1T-PtSe2 (P-3m1) was studied in PBE+D3(BJ), where its formation energy from the elements equals -0.4 eV atom⁻¹.

Within PET-OMat-S (machine-learned potential), Br substituting for Te in PbSnSeTe (R3m) (1 in 7) is found to have a ΔE_sub of -0.6 eV.

A neutral Na monovacancy (VNa) (next to 1 Bi, 10 Na and 3 Tl) in rhombohedral Na₆TlBi (R3̄m, #166) (32-atom supercell) was studied in PBEsol, where its mean outward displacement of first-shell atoms from the defect site equals -0.196 Å and its maximum host-atom displacement equals 1.067 Å.

Within PBE, a (001) slab of orthorhombic MoCr₂Si₆ (C222, #21) (d_slab = 6.4 Å) (remark: doubtful) is found to have a work function φ of 4.4 eV.

tetragonal GaBP₂ (P4̄m2, #115) was studied in PET-MAD-S 1.6 (machine-learned potential), where its volume equals 16 Å³/atom.

A S substitutional on N (SN) (4-fold site) in rhombohedral CdSiN₂ (R3m, #160) (substitution level 1/14) was studied in MACE-MPA-0 (machine-learned potential), where its ΔE_sub equals 0.6 eV.

A C substitutional on N (CN) (site 2 of 4) in monoclinic Sc₅AlN₆ (P2/m, #10) (substitution level 1/12) was studied in MACE-MPA-0+D3(BJ) (machine-learned potential), where its ΔE_sub equals 3.9 eV.

Within PBEsol, a (010) slab of orthorhombic PtPd₂Ni₃Si₃ (Amm2, #38) (d_slab = 5.2 Å) is found to have a work function φ of 4.7 eV.

Neutral interstitial Hg (Hgᵢ) in rhombohedral MgHgTe₂ (R3m, #160) (28-atom simulation cell, with respect to the elemental phases) was studied in r2SCAN, where its formation energy E_f equals 1.2 eV.

Within optB88-vdW, monoclinic BiSbSeTe₂ (P2/m, #10) is found to have a volume of 33 Å³/atom.

rhombohedral TiAlGa₂O₆ (R3, #146) was studied in RPBE (remark: doubtful), where its electronic DOS in a window of about ±0.4 eV centered on the Fermi energy equals 0.302 states/eV per atom and its spin polarization around the Fermi energy equals 96.26 %.

thortveitite-type scandium pyrosilicate was studied in revTPSS (remark: doubtful: it includes the strain energy of another functional's geometry), where its formation energy from the elements equals -3.2 eV atom⁻¹.

A Bi substitutional on Sn (BiSn) in tetragonal SnGeO₄ (I4̄m2, #119) (substitution level 1/5) was studied in WC (remark: doubtful: the moment doesn't fit the electron count, so bands are partly filled on this k-mesh), where its M_tot per cell equals 0.594 Bohr magnetons and its highest spin moment of any atom equals 0.090 Bohr magnetons.

A (111) slab of L12 Co₃Pt (d_slab = 8.3 Å) was studied in MEAM (force field), where its surface energy per unit area equals 2.0 J/m².

A (010) slab of orthorhombic InGa₂P₃ (Imm2, #44) (d_slab = 5.9 Å) was studied in HSE06@PBE, where its calculated smallest direct gap equals 1.533 eV.

Na4TaNb3O12 (Im-3m) was studied in LDA (remark: doubtful), where its me* equals 0.38 mₑ.

Within PBE, GaAl4As2P3 (P1) (remark: doubtful: it includes the strain energy of another functional's geometry) is found to have an alloy formation enthalpy from the I4̄ parent compounds GaAl₄As₅ and GaAl₄P₅ of 6.556 meV per atom.

Within LDA, a neutral Sb monovacancy (VSb) (site 1 of 2) in monoclinic In₅P₂AsSb₂ (Cm, #8) (30-atom simulation cell, with respect to the elemental phases) (remark: doubtful: it includes the strain energy of another functional's geometry) is found to have a formation energy E_f of 2.0 eV.

A (001) slab of monoclinic MoCrSi₂ (P2₁, #4) (d_slab = 14.1 Å) was studied in PBEsol, where its surface energy per unit area equals 2.5 J/m².

A (311) slab of α-aluminium (d_slab = 6.1 Å) was studied in LDA, where its work function φ equals 4.1 eV. Experimentally, Al (Fm-3m) has a work function of 4.28 eV (clean metal electrode).

A (112̄0) slab of hexagonal TaW₂C₃ (P6̄m2, #187) (d_slab = 5.9 Å) was studied in PBEsol, where its electronic DOS in a window of about ±0.2 eV centered on the Fermi energy equals 0.584 states/eV per atom.

A (001) slab of wolframite nickel tungsten oxide (d_slab = 4.9 Å) was studied in HSE06, where its calculated band gap equals 3.8 eV. When bulk NiWO4 (wolframite, P2/c) is measured, the band gap is 2.97 eV.

Within r2SCAN, the (001) surface of PtPd2 (I4/mmm) (5.9 Å film) is found to have an electronic DOS in a window of about ±0.2 eV centered on the Fermi energy of 2.042 states/eV per atom.

A (112̄0) slab of trigonal Al₂NP (P3m1, #156) (d_slab = 5.2 Å) was studied in PET-OMAD-S+D3(BJ) (machine-learned potential), where its surface energy per unit area equals 1.1 J/m².

A (110) slab of rutile zinc(II) fluoride (P4₂/mnm, #136) (d_slab = 10.0 Å) was studied in PBE, where its ionization energy equals 8.0 eV.

tetragonal ZnCdSe₂ (P4̄m2, #115) was studied in r2SCAN+D4 (remark: doubtful: the cell and its end members may not have kept one structure), where its alloy formation enthalpy from the P4/nmm parent compounds ZnSe and CdSe equals 67.15 meV per atom.

A (001) slab of cubic titanium (Fm3̄m, #225) (d_slab = 14.2 Å) was studied in CHGNet 0.3.0 (machine-learned potential), where its surface energy per unit area equals 0.8 J/m². Measurements on Ti (phase not stated) find a mean surface energy of 1.69 J/m² (solid-vapor, at the melting point).

rhombohedral Cd₃Zn₂S₃Se₂ (R3m, #160) was studied in PET-MAD-S 1.6+D3(BJ) (machine-learned potential), where its elastic constant C44 equals 16.54 GPa, its Poisson's ratio (Voigt–Reuss–Hill average) equals 0.356, its aggregate compressional wave velocity VP equals 4.150 km s⁻¹, its vt (polycrystal) equals 1.964 km s⁻¹ and its Debye temperature (elastic) equals 228.5 K.

Within PBE0, monoclinic In₂GaAl₂P₂As₃ (Pm, #6) is found to have a calculated band gap of 2.4 eV.

Within PET-OMAD-S (machine-learned potential), tetragonal ScAlN₂ (P4/mmm, #123) is found to have a bulk modulus of 207 GPa.

A neutral Pb monovacancy (VPb) (site 2 of 3) in monoclinic Pb₅S₃Se₂ (C2/m, #12) (30-atom supercell) was studied in r2SCAN, where its M_tot per cell equals 0.007 Bohr magnetons and its highest spin moment of any atom equals 0.000 Bohr magnetons.

Within PBE, orthorhombic SrPbZrTiO₆ (Pmm2, #25) is found to have an average distance between Zr and its 5 nearest neighbours of 2.078 Å.